crystal  space group  system  theory  remark  result
MgZn2SnSe4  I-42m  -  PET-OMAD-S (machine-learned potential)  -  highest zone-centre vibration of the computed cell 290.3 cm⁻¹
W4Pt4Ag3Au  I4mm, no. 107  -  PET-MAD-S 1.6 (machine-learned potential)  -  highest zone-centre vibration of the computed cell 194.9 cm⁻¹; energy of mixing from WPtAg and WPtAu in the P4/nmm structure -6.561 meV/atom
ordered Mg0.5Zn1.5MnSe3  P-62m, no. 189  -  SevenNet-0 (machine-learned potential)  -  highest zone-centre vibration of the computed cell 262.8 cm⁻¹
ZrTa3Pt2Ge4  Cm, no. 8  -  SevenNet-0 (machine-learned potential)  -  highest zone-centre vibration of the computed cell 240.9 cm⁻¹
hexagonal LiI  -  -  PBEsol  -  highest zone-centre vibration of the computed cell 312.0 cm⁻¹
Rb2ZrBrCl5  I4mm, no. 107  -  SevenNet-0 (machine-learned potential)  -  highest zone-centre vibration of the computed cell 301.7 cm⁻¹; energy of mixing from Rb2ZrBr6 and Rb2ZrCl6 in the Fm-3m structure -0.166 meV/atom
ordered CuI0.75Cl0.25  P-43m, no. 215  -  SevenNet-0 (machine-learned potential)  -  highest zone-centre vibration of the computed cell 170.1 cm⁻¹; energy of mixing from CuI and CuCl in the F-43m structure 13.45 meV/atom
Pt4Se3SO16  Imm2, no. 44  -  SevenNet-0 (machine-learned potential)  doubtful: it relaxed to a cell whose proportions differ from the given one's by over 8%  highest zone-centre vibration of the computed cell 1006 cm⁻¹; energy of mixing from PtSeO4 and PtSO4 in the Cmcm structure -0.737 meV/atom
Pb4Sb2O  I4mm  -  SevenNet-0 (machine-learned potential)  doubtful: it relaxed to a cell whose proportions differ from the given one's by over 8%  highest zone-centre vibration of the computed cell 279.3 cm⁻¹
Sr2PbZr3F18  Immm, no. 71  -  SevenNet-0+D3(BJ) (machine-learned potential)  -  highest zone-centre vibration of the computed cell 612.7 cm⁻¹; energy of mixing from SrZrF6 and PbZrF6 in the Fm-3m structure 0.565 meV/atom
ScAg3AsPO8  Cm, no. 8  -  PBEsol  -  highest zone-centre vibration of the computed cell 1039 cm⁻¹
Cs4CdFeF8  Cmmm, no. 65  -  PET-OMat-S+D3(BJ) (machine-learned potential)  -  highest zone-centre vibration of the computed cell 418.8 cm⁻¹; energy of mixing from Cs2CdF4 and Cs2FeF4 in the I4/mmm structure -3.485 meV/atom
NbVO4  Pmc21, no. 26  -  SevenNet-l3i5 (machine-learned potential)  -  highest zone-centre vibration of the computed cell 698.6 cm⁻¹
Lu5SbTeO12  P1, no. 1  -  MACE-MPA-0+D3(BJ) (machine-learned potential)  -  highest zone-centre vibration of the computed cell 651.1 cm⁻¹; energy of mixing from Sb6TeO12 and Lu6TeO12 in the R-3 structure 10.71 meV/atom
Sr3ReO6  I4/m  -  MACE-MPA-0 (machine-learned potential)  -  highest zone-centre vibration of the computed cell 751.5 cm⁻¹
Pd3Te3Se  Cm, no. 8  -  SevenNet-0 (machine-learned potential)  doubtful: it relaxed to a cell whose proportions differ from the given one's by over 8%  highest zone-centre vibration of the computed cell 142.7 cm⁻¹; energy of mixing from Pd3Te4 and Pd3Se4 in the C2/m structure -7.242 meV/atom
Nb16ZrV  C2/m, no. 12  -  SevenNet-l3i5 (machine-learned potential)  -  highest zone-centre vibration of the computed cell 215.4 cm⁻¹; energy of mixing from Nb8V and Nb8Zr in the I4/mmm structure 10.35 meV/atom
Cu10Al3ZnGa2  Amm2, no. 38  -  PET-OMAD-S (machine-learned potential)  doubtful: it relaxed to a cell whose proportions differ from the given one's by over 8%  highest zone-centre vibration of the computed cell 363.6 cm⁻¹
ordered ZrNbTa2Si0.5Ge1.5  I4mm, no. 107  -  MACE-MPA-0 (machine-learned potential)  -  highest zone-centre vibration of the computed cell 355.0 cm⁻¹; energy of mixing from ZrNbTa2Ge2 and ZrNbTa2Si2 in the P4mm structure -9.943 meV/atom
ZnCd5SnO8  Immm, no. 71  -  PBEsol  -  highest zone-centre vibration of the computed cell 530.4 cm⁻¹
Zr8Pd5Pt3Sn2Ge2Si4  Cm, no. 8  -  PET-MAD-S 1.6 (machine-learned potential)  -  highest zone-centre vibration of the computed cell 300.7 cm⁻¹; energy of mixing from Zr4Pt4SnGeSi2 and Zr4Pd4SnGeSi2 in the Pm structure 4.290 meV/atom
HfS3  -  two-dimensional crystal  r²SCAN  -  highest zone-centre vibration of the computed cell 537.3 cm⁻¹
PbCd2Sn2Te5  Cm, no. 8  -  PET-OMat-S (machine-learned potential)  -  highest zone-centre vibration of the computed cell 108.3 cm⁻¹
NaGeF2Br  P21/m, no. 11  -  PET-MAD-S 1.6 (machine-learned potential)  -  highest zone-centre vibration of the computed cell 485.1 cm⁻¹
ordered CsMgZn3As0.5P2.5  Fmm2, no. 42  -  SevenNet-l3i5 (machine-learned potential)  -  highest zone-centre vibration of the computed cell 316.5 cm⁻¹; energy of mixing from CsMgZn3As3 and CsMgZn3P3 in the Pmm2 structure -1.331 meV/atom
CaSnZnCdO4  Pm, no. 6  -  MACE-MPA-0 (machine-learned potential)  -  highest zone-centre vibration of the computed cell 490.4 cm⁻¹
Nb3VO10  Pm, no. 6  -  PET-OMAD-S+D3(BJ) (machine-learned potential)  -  highest zone-centre vibration of the computed cell 962.6 cm⁻¹; energy of mixing from V2O5 and Nb2O5 in the P21/m structure 26.54 meV/atom
AuBO2  C2/c, no. 15  -  BLYP+D3(BJ)  doubtful: it relaxed to a cell whose proportions differ from the given one's by over 8%  highest zone-centre vibration of the computed cell 1197 cm⁻¹
Cs3RbPb4Br12  Im-3m  -  PET-OMAD-S (machine-learned potential)  -  highest zone-centre vibration of the computed cell 163.8 cm⁻¹
NaCl-type LaAs  -  -  rVV10  -  highest zone-centre vibration of the computed cell 148.6 cm⁻¹
BaPb3Mg2F12  Amm2  -  SevenNet-0 (machine-learned potential)  -  highest zone-centre vibration of the computed cell 506.3 cm⁻¹
La7Ac  Fm-3m, no. 225  -  PBEsol  -  highest zone-centre vibration of the computed cell 97.65 cm⁻¹; energy of mixing from Ac and La in the Fm-3m structure 5.222 meV/atom; Poisson's ratio (Hill average) 0.195; longitudinal speed of sound in a polycrystal 2.820 km/s; transverse speed of sound in a polycrystal 1.736 km/s; elastic Debye temperature 174.8 K